Task: estimate the r²SCAN result for RaTiO3 (Pm-3m).
Answer: energy offset between the first and second valence bands 0.00 eV

Task: estimate the r2SCAN+rVV10 result for BaSr2Sb2 (P-3m1, trigonal).
Answer: energy offset between the first and second valence bands 0.36 eV

Task: estimate the r2SCAN+rVV10 result for C11H12O5 (P-1, triclinic).
Answer: energy offset between the first and second valence bands 0.05 eV

Q: What does r²SCAN give for Y2ZnS4 thiospinel?
A: The energy offset between the first and second valence bands is 0.00 eV.

Task: estimate the r2SCAN+rVV10 result for Ba5Cd2Sb4O2 (C2/m, monoclinic).
Answer: energy offset between the first and second valence bands 0.45 eV

Task: estimate the r²SCAN result for Rb3Tl3CdF8 (R-3m, rhombohedral).
Answer: energy offset between the first and second valence bands 0.00 eV

Task: estimate the r²SCAN result for Tl2PbOsO6 (R-3, rhombohedral).
Answer: energy offset between the first and second valence bands 0.49 eV

Q: What does r²SCAN give for calcite-type InBO3 (R-3c)?
A: The energy offset between the first and second valence bands is 0.19 eV.